{"formula": "Rb2Pb4O7(01-1) surface", "sg": "P-1, triclinic", "case": "top layer 2 Rb, then O", "xc": "r²SCAN", "occupied surface-state energy relative to the VBM [eV]": 0.27, "isotropic part of the surface stress tensor (positive for tension) [N/m]": 0.3}
{"formula": "vendidaite (Al2(SO4)(OH)3Cl·6H2O)", "case": "(31-1) facet, top layer H (out of O2H3), then 2 H, half a plane of O, H, O2H2 (out of O2H3) and OH", "xc": "r²SCAN+rVV10", "occupied surface-state energy relative to the VBM [eV]": 1.54, "isotropic part of the surface stress tensor (positive for tension) [N/m]": 0.5}
{"formula": "Li2Mn(SO4)2", "sg": "P21/c", "case": "(011) surface, ending in O over Li, O, S and O", "xc": "r²SCAN+U", "occupied surface-state energy relative to the VBM [eV]": 0.64, "E_CBM − E_SS (lowest unoccupied surface state) [eV]": 0.12, "isotropic part of the surface stress tensor (positive for tension) [N/m]": 0.5}
{"formula": "La2MgGeO6(10-14) surface", "sg": "R-3, rhombohedral", "case": "top layer O, then O and La2MgGeO2", "xc": "r²SCAN", "occupied surface-state energy relative to the VBM [eV]": 0.31, "E_CBM − E_SS (lowest unoccupied surface state) [eV]": 0.72, "isotropic part of the surface stress tensor (positive for tension) [N/m]": 1.3}
{"formula": "RbUO3Cl(101) surface", "sg": "P21/m, monoclinic", "case": "top layer Cl (out of UCl), then O, U (out of UCl) and O", "xc": "r²SCAN", "occupied surface-state energy relative to the VBM [eV]": 0.35, "isotropic part of the surface stress tensor (positive for tension) [N/m]": 0.0}
{"formula": "majindeite (Mg2Mo3O8)", "case": "(10-10) facet, top layer half a plane of O, then O", "xc": "r²SCAN+U", "occupied surface-state energy relative to the VBM [eV]": 1.58, "E_CBM − E_SS (lowest unoccupied surface state) [eV]": 0.42, "isotropic part of the surface stress tensor (positive for tension) [N/m]": 1.0}
{"formula": "Sr3Y(BO3)3(31-42) surface", "sg": "R-3, rhombohedral", "case": "top layer O, then O, O and BO", "xc": "r²SCAN", "occupied surface-state energy relative to the VBM [eV]": 1.65, "E_CBM − E_SS (lowest unoccupied surface state) [eV]": 1.24, "isotropic part of the surface stress tensor (positive for tension) [N/m]": 0.0}
{"formula": "Ca2BiO4(111) surface", "sg": "Fd-3m, cubic", "case": "top layer half a plane of Ca, then Bi", "xc": "r²SCAN", "occupied surface-state energy relative to the VBM [eV]": 0.19, "isotropic part of the surface stress tensor (positive for tension) [N/m]": -0.4}
{"formula": "olivine FePO4", "sg": "Pnma", "case": "(110) surface, ending in half a plane of O over Fe, half a plane of O and P", "xc": "r²SCAN+U", "occupied surface-state energy relative to the VBM [eV]": 0.50, "E_CBM − E_SS (lowest unoccupied surface state) [eV]": 0.19, "isotropic part of the surface stress tensor (positive for tension) [N/m]": -0.8}
{"formula": "trigonal K2GeF6(01-11) surface", "case": "top layer 2 F, then F", "xc": "r²SCAN", "occupied surface-state energy relative to the VBM [eV]": 0.31, "isotropic part of the surface stress tensor (positive for tension) [N/m]": 0.3}
{"formula": "RbH2PO3(100) surface", "sg": "P21/c, monoclinic", "case": "top layer H, then P, O, RbO and O", "xc": "r²SCAN", "occupied surface-state energy relative to the VBM [eV]": 0.50, "isotropic part of the surface stress tensor (positive for tension) [N/m]": 0.0}
{"formula": "karrooite (MgTi2O5)", "sg": "Cmcm, orthorhombic", "case": "(100) facet, top layer MgTi2O5, then MgTi2O5", "xc": "r²SCAN", "occupied surface-state energy relative to the VBM [eV]": 0.48, "isotropic part of the surface stress tensor (positive for tension) [N/m]": 2.1}
{"formula": "Mg2SiO4", "sg": "Fd-3m", "case": "(111) surface, ending in half a plane of Mg over 4 O", "xc": "r²SCAN", "occupied surface-state energy relative to the VBM [eV]": 0.24, "E_CBM − E_SS (lowest unoccupied surface state) [eV]": 2.72, "isotropic part of the surface stress tensor (positive for tension) [N/m]": -4.6}
{"formula": "Na3BeAlSi2O8(001) surface", "sg": "P21212, orthorhombic", "case": "top layer BeO2, then 2 Na", "xc": "r²SCAN", "occupied surface-state energy relative to the VBM [eV]": 0.59, "E_CBM − E_SS (lowest unoccupied surface state) [eV]": 0.98, "isotropic part of the surface stress tensor (positive for tension) [N/m]": -1.2}
{"formula": "BaSnGeO5(100) surface", "sg": "C2/c, monoclinic", "case": "top layer O, then O and BaSnGeO", "xc": "r²SCAN", "occupied surface-state energy relative to the VBM [eV]": 0.35, "isotropic part of the surface stress tensor (positive for tension) [N/m]": 1.6}
{"formula": "SrCu2O2(001) surface", "sg": "I41/amd, tetragonal", "case": "top layer half a plane of SrO2, then 2 Cu", "xc": "r²SCAN", "occupied surface-state energy relative to the VBM [eV]": 0.17, "E_CBM − E_SS (lowest unoccupied surface state) [eV]": 0.46, "isotropic part of the surface stress tensor (positive for tension) [N/m]": 0.4}
{"formula": "Mg4P6N12Se(110) surface", "sg": "I-43m, cubic", "case": "top layer half a plane of P, then 2 N", "xc": "r²SCAN", "occupied surface-state energy relative to the VBM [eV]": 1.53, "E_CBM − E_SS (lowest unoccupied surface state) [eV]": 2.15, "isotropic part of the surface stress tensor (positive for tension) [N/m]": -0.1}
{"formula": "Sr2Ca2P2O(001) surface", "sg": "I4/mmm, tetragonal", "case": "top layer Sr, then P", "xc": "r²SCAN", "occupied surface-state energy relative to the VBM [eV]": 0.14, "isotropic part of the surface stress tensor (positive for tension) [N/m]": 1.0}
{"formula": "wolframite-type MgMoO4(001) surface", "sg": "P2/c, monoclinic", "case": "top layer O, then O", "xc": "r²SCAN", "occupied surface-state energy relative to the VBM [eV]": 0.12, "isotropic part of the surface stress tensor (positive for tension) [N/m]": -0.6}
{"formula": "serrabrancaite (MnPO4·H2O)", "case": "(111) facet, top layer O, then O", "xc": "r²SCAN+U", "occupied surface-state energy relative to the VBM [eV]": 0.67, "E_CBM − E_SS (lowest unoccupied surface state) [eV]": 0.15, "isotropic part of the surface stress tensor (positive for tension) [N/m]": 1.7}
{"formula": "Ca3Si2As4", "sg": "P21/c", "case": "(010) surface, ending in Ca2As over As", "xc": "r²SCAN", "occupied surface-state energy relative to the VBM [eV]": 0.11, "isotropic part of the surface stress tensor (positive for tension) [N/m]": 0.8}
{"formula": "YMoN3(010) surface", "sg": "C2/c, monoclinic", "case": "top layer 2 N, then Y", "xc": "r²SCAN", "occupied surface-state energy relative to the VBM [eV]": 0.41, "isotropic part of the surface stress tensor (positive for tension) [N/m]": 1.8}
{"formula": "Y6IrO12(10-11) surface", "sg": "R-3, rhombohedral", "case": "top layer O, then O and Y", "xc": "r²SCAN", "occupied surface-state energy relative to the VBM [eV]": 0.41, "isotropic part of the surface stress tensor (positive for tension) [N/m]": -1.1}
{"formula": "SrIr2O6(2-1-14) surface", "sg": "P-31m, trigonal", "case": "top layer SrO (out of SrIr2O2), then 2 O, Ir2O (out of SrIr2O2) and 2 O", "xc": "r²SCAN", "occupied surface-state energy relative to the VBM [eV]": 0.11, "isotropic part of the surface stress tensor (positive for tension) [N/m]": 0.0}
{"formula": "Li3TaO4(230) surface", "sg": "Pmn21, orthorhombic", "case": "top layer LiO (out of Li3TaO4), then Li2TaO3 (out of Li3TaO4) and Li3TaO4", "xc": "r²SCAN", "occupied surface-state energy relative to the VBM [eV]": 0.13, "E_CBM − E_SS (lowest unoccupied surface state) [eV]": 0.19, "isotropic part of the surface stress tensor (positive for tension) [N/m]": -0.2}
{"formula": "C-type Lu2O3(111) surface", "case": "top layer 3 O, then 3 O and 3 O", "xc": "r²SCAN", "occupied surface-state energy relative to the VBM [eV]": 0.40, "E_CBM − E_SS (lowest unoccupied surface state) [eV]": 0.35, "isotropic part of the surface stress tensor (positive for tension) [N/m]": 1.1}
{"formula": "orthorhombic LaGaO3(011) surface", "case": "top layer half a plane of O, then half a plane of Ga, half a plane of O and LaO", "xc": "r²SCAN", "occupied surface-state energy relative to the VBM [eV]": 0.55, "E_CBM − E_SS (lowest unoccupied surface state) [eV]": 0.40, "isotropic part of the surface stress tensor (positive for tension) [N/m]": 0.9}
{"formula": "Hf2Pt2InSb(101) surface", "sg": "I-42d, tetragonal", "case": "top layer half a plane of Pt, then HfSb", "xc": "r²SCAN", "occupied surface-state energy relative to the VBM [eV]": 0.13, "E_CBM − E_SS (lowest unoccupied surface state) [eV]": 0.54, "isotropic part of the surface stress tensor (positive for tension) [N/m]": 1.2}
{"formula": "SrCaO2(001) surface", "sg": "I41/amd, tetragonal", "case": "top layer O, then SrCa", "xc": "r²SCAN", "occupied surface-state energy relative to the VBM [eV]": 0.24, "E_CBM − E_SS (lowest unoccupied surface state) [eV]": 0.66, "isotropic part of the surface stress tensor (positive for tension) [N/m]": 1.9}
{"formula": "TcSbO2F8", "sg": "P21/c", "case": "(10-1) surface, ending in 2 F over F", "xc": "r²SCAN+rVV10", "occupied surface-state energy relative to the VBM [eV]": 0.11, "E_CBM − E_SS (lowest unoccupied surface state) [eV]": 0.55, "isotropic part of the surface stress tensor (positive for tension) [N/m]": 0.1}
{"formula": "ordered inverse spinel Mg2SnO4(100) surface", "sg": "P4122, tetragonal", "case": "top layer Mg (out of Mg2O2), then 2 O", "xc": "r²SCAN", "occupied surface-state energy relative to the VBM [eV]": 0.56, "isotropic part of the surface stress tensor (positive for tension) [N/m]": -0.5}
{"formula": "RbCdBr3(001) surface", "sg": "Pnma, orthorhombic", "case": "top layer Br, then Cd", "xc": "r²SCAN+rVV10", "occupied surface-state energy relative to the VBM [eV]": 0.26, "isotropic part of the surface stress tensor (positive for tension) [N/m]": 0.6}